Computed values

## amorphous oxide of In and Ga in the atomic ratio 2:1, In atom (bonded to 6 O at 2.13 to 2.32 Å), melt-quench model no. 6, without defects
LAK on r2SCAN geometries results
remark: such values missed their lab check, which had only other elements; a learned potential made the glass
¹¹⁵In NQCC (C_Q): -167 MHz

## amorphous oxide of In and Zn in the atomic ratio 2:1, In atom (bonded to 5 O at 2.01 to 2.21 Å), melt-quench model no. 8, without defects
LAK on r2SCAN geometries results
remark: such values missed their lab check, which had only other elements; a learned potential made the glass
¹¹⁵In NQCC (C_Q): 380 MHz

## amorphous In-Ga oxide (In:Ga = 3:1), In atom (bonded to 4 O; 3.96 Å from the defect) at an O vacancy with one H 3.2 Å away (charge -1; as H on metal; the missing O was bonded to 4 In; the metals nearest to the vacant site are In at 1.8 Å, In at 1.8 Å, In at 2.4 Å, In at 3.8 Å and In at 3.8 Å)
HSE06 on r2SCAN geometries results
remark: such values missed their lab check, which had only other elements; a learned potential made the glass; metals trap two of the electrons, and in HSE06 such forms are almost never as stable as charge +1
¹¹⁵In NQCC (C_Q): 263 MHz